DFT results

[ωB97M-V/C-PCM//B3LYP-D4] Zr(OH)3-NHZr(OH)3 + H3O⁺ acid hydrolysis reaction (aq, Zr–N cleavage, cluster model of oxidized Zr nitride surface), hydrolysis reaction, 3 additional explicit waters, etchant concentration 1 mol/L (remark: this method missed its lab check; includes the metal's uptake of water; the metal may hold too few waters; forms with a further bridge, which can be much lower, were left out): ΔG_RC relative to isolated reactants (T = 25 °C) = -209.1 kJ mol⁻¹, relative Gibbs energy of the post-reaction complex (25 °C, separated reactants as zero) = -224.0 kJ mol⁻¹
[r²SCAN ΔSCF on r²SCAN+rVV10 geometries] pristine am-InGaZnO4 surface, surface Zn atom (bonded to 3 O, and to I of the adsorbate; 0.9 Å below the adsorbate-free surface's top heavy atom; one of 3 alike) beside reacted SiH2I2 (split into H2ISi (on O) and I (on Zn)), θ = 0.86 nm⁻² (remark: its lab check passed, but had no case like this; one small patch, and a learned potential made the glass; its calibration, in a metal, may not carry over; other products may be lower): Zn 2p3/2 binding energy (referenced to the vacuum level of the adsorbate-free surface, calibrated to one measured line) = 1027.97 eV
[RPBE on r²SCAN geometries] AlRu (Pm-3m), vacancy-assisted Pt migration, on the Ru sublattice, in a pair with one Ru vacancy (remark: not checked against measurements): solute–vacancy binding enthalpy at 0 K (positive when the pair is bound) = 0.12 eV
[binary-encounter-Bethe (BEB) theory on Hartree-Fock orbitals with an ωB97M-V threshold] gaseous Ru(MeCp)H, name: hydrido(methylcyclopentadienyl)ruthenium (remark: not checked against measurements; Hartree-Fock's electronic state may differ from DFT's): total electron ionization cross section at 50 eV = 18.7 Å², total electron ionization cross section at 70 eV = 19.7 Å², total electron ionization cross section at 100 eV = 19.1 Å², total electron ionization cross section at 200 eV = 15.3 Å², total electron ionization cross section at 500 eV = 9.01 Å², total electron ionization cross section at 1000 eV = 5.47 Å²
[HSE06] anatase TiO2, Y_{Ti}, charge-state-specific ground-state geometry (remark: not checked against measurements): lowest of the three principal elastic dipole components, charge -1, Fermi level pinned to the VBM (positive = lattice dilation) = 18.1 eV, elastic dipole tensor, middle principal component, q = -1, E_F at VBM, positive if the defect expands the lattice = 21.5 eV, maximum eigenvalue of the elastic dipole tensor P_ij for q = -1 and E_F = E_VBM (positive = expansive) = 21.5 eV
[PBEsol] Ru ad-cluster of 3 atoms on Si(111) with full H termination, one H to each top Si atom, most stable isomer identified, with any surface reaction (remark: the same calculation in r2SCAN+rVV10 missed its lab check; it reacts with the surface, and a lower structure may well be missing): energy gain per atom on clustering of isolated adatoms (positive if clustering is favorable) = 0.92 eV, formation energy per atom with respect to bulk metal = 1.13 eV, binding energy per atom relative to free atoms (positive = bound) = 6.64 eV
[HSE06] bixbyite Y2O3, Mo_{Y}, Wyckoff 8a site, 6-fold coordinated by O, mean neighbour distance 2.28 Å: highest stable charge state = 3 e
[r²SCAN+rVV10//rev-vdW-DF2] reaction of MoCl4(g) with 4/3 (CH3)3CNH2(g) to form Mo(s), 4/3 CH3C(CH2)CH3(g), 2/3 N2(g) and 4 HCl(g) (remark: this method missed its lab check, putting depositions too far uphill): reaction energy without zero-point or thermal corrections = 3.19 eV, Gibbs free energy of reaction at 200 °C and 1 bar partial pressure of each gas = 0.31 eV, Gibbs free energy of reaction at 300 °C and 1 bar partial pressure of each gas = -0.18 eV, Gibbs free energy of reaction at 400 °C and 1 bar partial pressure of each gas = -0.68 eV
[B3LYP-D4/C-PCM with no outer waters] [PbF2(OH)]⁻ in aqueous solution, trigonal pyramid, spin singlet: highest normal-mode frequency (harmonic) = 3781 cm⁻¹
[r²SCAN+rVV10] Fe-doped, O-deficient tetragonal ZrO2 (P42/nmc) with Fe on 18.8% of cation sites and compensating vacancies on 4.69% of O sites, fully relaxed Zr26Fe6O61 supercell, one special quasi-random structure (remark: this method missed its lab check; the tetragonal cell is distorted, and is tetragonal only on average): ε_r^S (static, mean) = 35.0, lowest principal low-frequency permittivity at constant strain, electronic plus ionic = 25.0, intermediate principal clamped static permittivity ε^S = 35.7, largest principal static dielectric constant at fixed strain = 44.2
[r²SCAN+rVV10] α-cristobalite SiO2(101) with a single-silanol density of 4.9 nm⁻², gain peak (mostly the O-H stretch of weakly hydrogen-bonded OH bonded to Si) in the infrared difference spectrum (after less before, reacting groups only, field normal to the surface, 20 cm-1 line width) of the step O-MoCl4* + H2O → O-MoCl3(OH)* + HCl (earlier: MoCl5 binds at O-H and loses Cl as HCl), 1.6 nm² supercell (remark: such values missed their lab check in r2SCAN+rVV10; the product may have lower forms): harmonic frequency = 3582 cm⁻¹
[LAK on r²SCAN geometries] amorphous phase of In-Ga-Zn-O with 2:1:2 cation stoichiometry, In atom (with a share of the trapped electrons; neighbours O at 2.16, 2.18, 2.35, 2.46 and 2.47 Å; nearest metal In at 2.81 Å; 4.37 Å from the defect) at interstitial H (charge -1; as a hydroxyl; nearest metals Ga at 2.3 Å, In at 2.4 Å, Zn at 2.7 Å, In at 2.7 Å and Zn at 2.8 Å) (remark: such values missed their lab check, which had only other elements; a learned potential made the glass; it may ionize in a larger cell; metals trap two of the electrons, and in HSE06 such forms are almost never as stable as charge +1): QCC C_Q for In-115 = -350 MHz, EFG asymmetry parameter η = 0.47
[HSE06 ΔSCF on r²SCAN+rVV10 geometries] OH-terminated m-HfO2(-111) (terminal OH: 2.3 nm⁻², bridging OH: 2.3 nm⁻²), C atom (bonded to 2 H, C and Al; C-C 1.54 Å, C-Al 1.98 Å) of intact adsorbed AlEt3, θ = 0.76 nm⁻² (remark: its lab check passed, but had no case like this; a bond of the surface opens): C 1s binding energy (referenced to the vacuum level of the adsorbate-free surface, calibrated to one measured line) = 288.04 eV
[ωB97M-V//r²SCAN+rVV10] ZrO2(-111) (monoclinic, fluorinated surface, 18.0 F/nm²), reaction Zr* + 4 F* + H(Me2amd)(g) → Zr vacancy + ZrF3(Me2amd)(g) + HF(g) (Me2amd = N,N'-dimethylacetamidinate) at a top Zr atom (originally bonded to already come out onto the surface, 6.4 Å from its site, and has 6 F), reconstructed surface, 1.33 nm² cell (remark: r2SCAN+rVV10 missed its lab check on which materials etch; the surface has many rebuilt forms, and lower ones may exist; the surface is metastable, as it has a lower form): net reaction energy per atom removed = 2.80 eV
[PBE0-D3(BJ)] gaseous SbHCl2: R(Sb-H), central atom-ligand = 1.717 Å, R(Sb-Cl), central atom-ligand = 2.344 Å, IAO partial charge of the central Sb atom = 0.84 e, QTAIM atomic charge q(Sb) at the central atom = 1.42 e
[HSE06 on r²SCAN geometries] amorphous ternary oxide containing gallium and zinc in a mole ratio of 1 to 5, O atom (bonded to 4 Zn at 1.90 to 2.04 Å), pristine structure from quench run 2 (remark: such values missed their lab check; a learned potential made the glass): ¹⁷O quadrupole coupling constant (C_Q) = -1.95 MHz